First-principles data

AlCu7Se8 [#5] was studied in r2SCAN meta-GGA, where its closest Cu–Se contact distance equals 2.35 Å and its closest Al–Se contact distance equals 2.40 Å.
Y2Ni3B6 [Cmmm] was studied in r2SCAN meta-GGA, where its yttrium electric field gradient (Vzz) equals 3.50 ×10²¹ V/m² and its Y quadrupolar asymmetry parameter ηQ equals 0.78.
In2Pd6Te [#189] was studied in r2SCAN meta-GGA, where its closest Pd–In contact distance equals 2.65 Å and its closest Pd–Te contact distance equals 2.67 Å.
Ti2Am2O5S2 [#139] was studied in r2SCAN meta-GGA, where its plasma frequency ωp equals 0.81 eV, its rms band velocity at the Fermi level equals 2.70 ×10⁵ m/s, its ρ0 × λ equals 211 ×10⁻¹⁶ Ω m², its lowest Drude plasma frequency equals 0.03 eV, its Drude plasma energy (maximum over directions) equals 0.99 eV and its ρλ product along the best axis equals 141 ×10⁻¹⁶ Ω m².
Within r2SCAN meta-GGA, Ni15Mg2La2 [#166] is found to have a magnetic moment on the lanthanum atom of -0.09 μ_B.
Nb13LiO33 [#12] was studied in r2SCAN meta-GGA, where its D_calc equals 4.37 g/cm3.
USr6O8 [#225] was studied in r2SCAN+U, where its ⟨q_Bader⟩(Sr) equals 1.56 e, its ⟨q_Bader⟩(U) equals 2.42 e and its ⟨q_Bader⟩(O) equals -1.47 e.
Within r2SCAN+rVV10, ordered Ba3RhI0.5Br1.5 [#12] is found to have a density of states at the Fermi level of 0.56 per eV per atom.
Sc6SbTe2 [#62] was studied in r2SCAN meta-GGA, where its Sc 3d PDOS per atom integrated over occupied states equals 2.0, its band center ε_3d − EF of occupied Sc states equals -1.48 eV, its Sb 5s PDOS per atom integrated over occupied states equals 1.5, its band center ε_5s − EF of occupied Sb states equals -10.24 eV, its Sb 5p PDOS per atom integrated over occupied states equals 4.0 and its band center ε_5p − EF of occupied Sb states equals -3.46 eV.
Ir5MoV4 [#123] was studied in r2SCAN meta-GGA, where its mean imaginary part of the interband dielectric function from 800 to 2500 nm equals 32.
MnSrSi4O10 [#130] was studied in r2SCAN+U, where its average electron effective mass equals 0.69 m0.
KGeVS3 [#11] was studied in HSE06 hybrid DFT, where its calculated energy band gap equals 0.9 eV.